First-principles data

PET-OMat-S (machine-learned potential) predicts that ordered HgSe0.75Te0.25 in R3m has an elastic stiffness coefficient c44 of 11.90 GPa, a Poisson's ratio νH in the Hill approximation of 0.336, a longitudinal sound velocity vl (polycrystalline) of 2.755 km s⁻¹, a S-wave velocity of the polycrystalline material of 1.368 km s⁻¹ and a θD from elastic constants of 143.5 K.

PET-OMat-S (machine-learned potential) predicts that ZnHfSc2N in P4/mmm has an elastic stiffness coefficient c44 of 80.69 GPa, a Poisson's ratio νH in the Hill approximation of 0.206, a longitudinal sound velocity vl (polycrystalline) of 5.873 km s⁻¹, a S-wave velocity of the polycrystalline material of 3.572 km s⁻¹ and a θD from elastic constants of 457.4 K.

LDA gives Fe in Fm-3m (remark: doubtful) an elastic stiffness coefficient c44 of 277.3 GPa, a Poisson's ratio νH in the Hill approximation of 0.258, a longitudinal sound velocity vl (polycrystalline) of 7.950 km s⁻¹, a S-wave velocity of the polycrystalline material of 4.542 km s⁻¹ and a θD from elastic constants of 706.4 K. Experimentally, Fe (Im-3m) has a longitudinal speed of sound of 5.96 km/s (bulk (plate) velocity). Experimentally, Fe (bcc, Im-3m) has a transverse speed of sound of 3.25 km/s (298 K). Experimentally, Fe (α) has a Poisson's ratio of 0.29 (298 K, isotropic solid). Experimentally, Fe (α, bcc, Im-3m) has a Debye temperature of 467 K.

PET-MAD-S 1.6 (machine-learned potential) predicts that RaAgSF in P4/nmm has an elastic stiffness coefficient c44 of 20.95 GPa, a Poisson's ratio νH in the Hill approximation of 0.337, a longitudinal sound velocity vl (polycrystalline) of 3.255 km s⁻¹, a S-wave velocity of the polycrystalline material of 1.613 km s⁻¹ and a θD from elastic constants of 189.3 K.

PET-OMAD-S (machine-learned potential) gives SnAl2S in I-42d an elastic stiffness coefficient c44 of 28.45 GPa, a Poisson's ratio νH in the Hill approximation of 0.318, a longitudinal sound velocity vl (polycrystalline) of 4.895 km s⁻¹, a S-wave velocity of the polycrystalline material of 2.531 km s⁻¹ and a θD from elastic constants of 290.5 K.

PET-MAD-S 1.6 (machine-learned potential) predicts that Hg3SSe2 in P31m has an elastic stiffness coefficient c44 of 10.68 GPa, a Poisson's ratio νH in the Hill approximation of 0.377, a longitudinal sound velocity vl (polycrystalline) of 2.938 km s⁻¹, a S-wave velocity of the polycrystalline material of 1.304 km s⁻¹ and a θD from elastic constants of 143.3 K.

PET-OMAD-S (machine-learned potential) predicts that Bi2NbHf3P2 in P3m1 has an elastic stiffness coefficient c44 of 101.5 GPa, a Poisson's ratio νH in the Hill approximation of 0.290, a longitudinal sound velocity vl (polycrystalline) of 4.203 km s⁻¹, a S-wave velocity of the polycrystalline material of 2.287 km s⁻¹ and a θD from elastic constants of 278.4 K.

PET-MAD-S 1.6 (machine-learned potential) predicts that ScCsSeTe in R3m has an elastic stiffness coefficient c44 of 16.73 GPa, a Poisson's ratio νH in the Hill approximation of 0.272, a longitudinal sound velocity vl (polycrystalline) of 3.504 km s⁻¹, a S-wave velocity of the polycrystalline material of 1.962 km s⁻¹ and a θD from elastic constants of 203.6 K.

PET-OMat-S (machine-learned potential) predicts that VCu2LiS4 in P-42m has an elastic stiffness coefficient c44 of 2.09 GPa, a highest phonon frequency at q = 0 for the cell used in the calculation of 467.7 cm^-1 and a Poisson's ratio νH in the Hill approximation of 0.319.

MACE-MPA-0 (machine-learned potential) gives Bi2MgSrK2 in P-4m2 an elastic stiffness coefficient c44 of 7.29 GPa, a Poisson's ratio νH in the Hill approximation of 0.289, a longitudinal sound velocity vl (polycrystalline) of 2.672 km s⁻¹, a S-wave velocity of the polycrystalline material of 1.455 km s⁻¹ and a θD from elastic constants of 142.2 K.

GGA-PBEsol gives SrHfNiAs2 in I-4m2 an elastic stiffness coefficient c44 of 21.42 GPa, a Poisson's ratio νH in the Hill approximation of 0.323, a longitudinal sound velocity vl (polycrystalline) of 3.795 km s⁻¹, a S-wave velocity of the polycrystalline material of 1.942 km s⁻¹ and a θD from elastic constants of 235.2 K.

MACE-MPA-0 (machine-learned potential) predicts that ZnMgGe2As4 in I-4 has an elastic stiffness coefficient c44 of 31.11 GPa, a Poisson's ratio νH in the Hill approximation of 0.334, a longitudinal sound velocity vl (polycrystalline) of 4.397 km s⁻¹, a S-wave velocity of the polycrystalline material of 2.193 km s⁻¹ and a θD from elastic constants of 252.0 K.

PET-OMAD-S (machine-learned potential) gives Cu4KS3 in P4/mmm an elastic stiffness coefficient c44 of 15.42 GPa, a Poisson's ratio νH in the Hill approximation of 0.344, a longitudinal sound velocity vl (polycrystalline) of 3.897 km s⁻¹, a S-wave velocity of the polycrystalline material of 1.899 km s⁻¹ and a θD from elastic constants of 248.2 K.

PET-MAD-S 1.6+D3(BJ) (machine-learned potential) predicts that LiGaSe2 in P-4m2 has an elastic stiffness coefficient c44 of 20.92 GPa, a Poisson's ratio νH in the Hill approximation of 0.294, a longitudinal sound velocity vl (polycrystalline) of 4.007 km s⁻¹, a S-wave velocity of the polycrystalline material of 2.165 km s⁻¹ and a θD from elastic constants of 254.5 K.

MACE-MPA-0 (machine-learned potential) predicts that Ni3RbCs2H9 in R-3m has an elastic stiffness coefficient c44 of 17.05 GPa, a Poisson's ratio νH in the Hill approximation of 0.259, a longitudinal sound velocity vl (polycrystalline) of 3.573 km s⁻¹, a S-wave velocity of the polycrystalline material of 2.039 km s⁻¹ and a θD from elastic constants of 282.7 K.